First-principles data

tetragonal KMgP (space group P4/nmm) was studied in r2SCAN+rVV10, where its incompressibility equals 35 GPa.